{"formula": "CoGaS3", "sg": "Cmc21, No. 36", "xc": "HSE06", "calculated band-gap energy [eV]": 1.76}
{"formula": "HgFe2S4", "sg": "I-42m, No. 121", "xc": "r2SCAN", "largest site-resolved magnetic moment [μB]": 3.42, "saturation magnetisation μ_0M_s [T]": 0.00, "energy by which FM order is favored over the best competing order [meV per magnetic atom]": -480}
{"formula": "BaMnP", "sg": "P4/nmm, No. 129", "xc": "r2SCAN", "magnetic moment [Bohr magnetons per atom]": 0.00}
{"formula": "CsVF3", "sg": "P63/mmc, No. 194", "case": "transition: Néel", "xc": "r2SCAN+U fit to orders", "Curie–Weiss temperature Θ_CW from exchange parameters fitted to magnetic orderings [K]": -674, "spin-wave bandwidth (total-energy mapping method) [meV]": 104, "magnon velocity v_m by energy-mapping analysis [km s⁻¹]": 42.5}